Calculated properties

* HfInTiZn (space group #99): PBEsol elastic constant C13 89.93 GPa, elastic constant C33 157.5 GPa, elastic constant C44 82.20 GPa, Drude plasma energy (mean over directions) 3.716 eV, Drude plasma energy (in the basal plane) 4.256 eV, resistivity times mean free path, ρλ (mean over directions) 12.70 10⁻¹⁶ Ω m²
* AgNiSc$_{2}$ (space group #123): HSE06 elastic constant C13 77.80 GPa, elastic constant C33 117.1 GPa, elastic constant C44 43.66 GPa, Poisson's ratio (Hill average) 0.324, longitudinal speed of sound in a polycrystal 4.956 km/s, transverse speed of sound in a polycrystal 2.531 km/s
* Mg$_{2}$SrY (space group #123): PBEsol elastic constant C13 23.73 GPa, elastic constant C33 41.42 GPa, elastic constant C44 25.38 GPa, Drude plasma energy (mean over directions) 3.028 eV, Drude plasma energy (in the basal plane) 3.361 eV, Drude plasma energy (along c) 2.218 eV
* GaIr$_{2}$Ti (space group #123): PBEsol elastic constant C13 201.2 GPa, elastic constant C33 325.8 GPa, elastic constant C44 105.5 GPa, Drude plasma energy (mean over directions) 6.172 eV, Drude plasma energy (in the basal plane) 5.746 eV, Drude plasma energy (along c) 6.946 eV
* Cd$_{3}$Co$_{2}$Ni (space group #123): PBEsol elastic constant C13 122.3 GPa, elastic constant C33 123.4 GPa, elastic constant C44 99.06 GPa, largest spin moment on one atom 1.055 μB, Poisson's ratio (Hill average) 0.380
* CdCsLiTe$_{2}$ (space group #119): PBEsol elastic constant C13 12.45 GPa, elastic constant C33 29.97 GPa, elastic constant C44 11.60 GPa, Poisson's ratio (Hill average) 0.247, longitudinal speed of sound in a polycrystal 2.682 km/s, transverse speed of sound in a polycrystal 1.554 km/s
* ordered Ba$_{0.5}$Ca$_{0.5}$LiP (space group #164): PBEsol elastic constant C13 28.68 GPa, elastic constant C33 73.35 GPa, elastic constant C44 37.84 GPa, Poisson's ratio (Hill average) 0.204, longitudinal speed of sound in a polycrystal 5.398 km/s, transverse speed of sound in a polycrystal 3.293 km/s
* AgSc2AsSe2 (space group I-4m2): PBEsol elastic constant C13 52.26 GPa, elastic constant C33 54.89 GPa, elastic constant C44 7.24 GPa, Poisson's ratio (Hill average) 0.444, longitudinal speed of sound in a polycrystal 3.812 km/s, transverse speed of sound in a polycrystal 1.211 km/s
* Cu$_{2}$RhSc (space group #139): PBEsol elastic constant C13 115.7 GPa, elastic constant C33 211.4 GPa, elastic constant C44 89.21 GPa, Drude plasma energy (mean over directions) 3.931 eV, Drude plasma energy (in the basal plane) 3.639 eV, Drude plasma energy (along c) 4.457 eV
* F$_{6}$Mg$_{2}$Sr (space group #162): LDA elastic constant C13 60.85 GPa, elastic constant C33 95.64 GPa, elastic constant C44 47.97 GPa, Poisson's ratio (Hill average) 0.314, longitudinal speed of sound in a polycrystal 5.934 km/s, transverse speed of sound in a polycrystal 3.092 km/s
* PRbZn (space group #194): PBEsol elastic constant C13 10.74 GPa, elastic constant C33 57.65 GPa, elastic constant C44 17.36 GPa, Poisson's ratio (Hill average) 0.219, longitudinal speed of sound in a polycrystal 4.421 km/s, transverse speed of sound in a polycrystal 2.650 km/s
* I$_{4}$In$_{2}$Se (space group #139): optB88-vdW elastic constant C13 6.27 GPa, elastic constant C33 20.70 GPa, elastic constant C44 5.08 GPa, Poisson's ratio (Hill average) 0.293, longitudinal speed of sound in a polycrystal 2.184 km/s, transverse speed of sound in a polycrystal 1.181 km/s